[PET-OMat-S (machine-learned potential)] In3PO7 [R3m, rhombohedral]: elastic constant C44 = 37.52 GPa, Hill-averaged Poisson ratio = 0.390, polycrystalline longitudinal elastic wave velocity vl = 5.270 km/s, shear sound speed (polycrystalline) = 2.237 km/s, Debye temperature from elastic constants = 309.0 K